Simulation summary

| formula | symmetry | system | functional | remark | result |
|---|---|---|---|---|---|
| GeSi₁₃ | R3m, No. 160 | P-on-Si substitution (site 2 of 13), 2.56% P doping | PBEsol | - | calculated ε(lowest unoccupied) − ε(highest occupied) 0.000 eV; calculated widest gap in the density of states around EF 0.203 eV |
| Hg5ZnTe6 | P3m1 | - | HSE06 | - | calculated ε(lowest unoccupied) − ε(highest occupied) 0.124 eV |
| In₄NP₂As | Amm2, No. 38 | - | PBEsol | - | calculated ε(lowest unoccupied) − ε(highest occupied) 0.000 eV |
| Al₆N₅As | R3, No. 146 | Er-on-Al substitution (site 2 of 4), 1 of 12 replaced | HSE06 | - | calculated ε(lowest unoccupied) − ε(highest occupied) 2.752 eV; net spin magnetic moment per cell 3 μ_B; largest local spin magnetic moment μ_spin 2.965 μ_B |
| CaV2O5 | P21/m | - | GW (G₀W₀@r2SCAN) | - | calculated ε(lowest unoccupied) − ε(highest occupied) 2.666 eV |
| Ca₂Pb | Pnma, No. 62 | neutral Ca-site vacancy (4-fold site), simulation box of 24 atoms | PBEsol | - | calculated ε(lowest unoccupied) − ε(highest occupied) 0.000 eV |
| BaRuSbO₆ | P312, No. 149 | neutral Cu interstitial defect, simulation box of 27 atoms | PBE0 | - | calculated ε(lowest unoccupied) − ε(highest occupied) 1.152 eV; net spin magnetic moment per cell 8 μ_B; largest local spin magnetic moment μ_spin 1.775 μ_B |
| SrMg₅Bi₄ | P-3m1, No. 164 | - | PBEsol | - | calculated ε(lowest unoccupied) − ε(highest occupied) 0.135 eV |
| chalcopyrite ZnGeAs2 | I-42d | Ta substituting for Zn, 1 in 8 | r2SCANh | - | calculated ε(lowest unoccupied) − ε(highest occupied) 0.000 eV |
| BaZnP₂O₇ | P-1, No. 2 | Sb-on-Zn substitution, 1 of 4 replaced | r2SCAN+D3(BJ)-ATM | - | calculated ε(lowest unoccupied) − ε(highest occupied) 1.613 eV |
| K₂NaFeO₃ | Cmme, No. 67 | N-on-O substitution (next to 1 Fe), 1 of 12 replaced | AM05 | - | calculated ε(lowest unoccupied) − ε(highest occupied) 0.158 eV |
| alpha-Cu₃V₂O₈ | P-1, No. 2 | Sn-on-vanadium substitution, 1 of 4 replaced | GW (G₀W₀@r2SCAN) | - | calculated ε(lowest unoccupied) − ε(highest occupied) 1.208 eV |
| Ti₄AlN₃ MAX phase | - | Cr-on-Al substitution, 12.5% Cr doping | HSE06 | - | calculated ε(lowest unoccupied) − ε(highest occupied) 0.000 eV; largest local spin magnetic moment μ_spin 3.657 μ_B |
| Co₂WSi₃ | P-4m2, No. 115 | neutral Co-site vacancy, simulation box of 24 atoms | PBEsol | - | calculated ε(lowest unoccupied) − ε(highest occupied) 0.000 eV |
| ordered InAs₀.₆₂₅Sb₀.₃₇₅ | Pm, No. 6 | Cd-on-In substitution (site 8 of 8), 1 of 16 replaced | r²SCAN | - | calculated ε(lowest unoccupied) − ε(highest occupied) 0.000 eV |
| ordered InAs₀.₅Sb₀.₅ | Cm, No. 8 | - | HSE06 | doubtful: the k-mesh, or the interpolation on it, may be too coarse | calculated ε(lowest unoccupied) − ε(highest occupied) 0.079 eV |